Calculated properties

According to PET-OMat-S (machine-learned potential), trigonal VNb2N3 (space group P-3m1) has a ΔHf of -0.94 eV atom⁻¹.
According to DFT-PBEsol, orthorhombic Hf3MoN2 (space group Amm2) (remark: doubtful: it includes the strain energy of another functional's geometry) has a ΔHf of -1.14 eV atom⁻¹.
According to DFT (LDA), trigonal CoNiPBr (space group P3m1) (remark: doubtful: it includes the strain energy of another functional's geometry) has a ΔHf of -0.01 eV atom⁻¹.
At the DFT-r2SCAN level, monoclinic Sr2CdTeO6 (space group C2/m) (remark: doubtful: it includes the strain energy of another functional's geometry) shows a ΔHf of -2.21 eV atom⁻¹.